When the Fe8 Si1 (110) surface (I4/mmm, No. 139) is calculated with r2SCAN meta-GGA, the γ_surf is 2.2 J/m^2.
When the As4 Sc8 Se3 (20-1) surface (C2/m, No. 12) is calculated with r2SCAN meta-GGA, the γ_surf is 0.7 J/m^2.
We ran r2SCAN meta-GGA on Ti2GeC MAX phase (P63/mmc) and found that its elastic shear modulus is 114.3 GPa and its Young's modulus is 279 GPa.
We ran r2SCAN meta-GGA on Dy1 Fe2 Si2 (I4/mmm, No. 139) (remark: 4f moments left out) and found that its maximum on-site magnetic moment is 2.60 Bohr magnetons, its net magnetization is 0.75 T, its absolute spin polarisation at the Fermi level is 12 % and its energy advantage of parallel spin alignment over the best alternative arrangement is 38 meV per magnetic atom.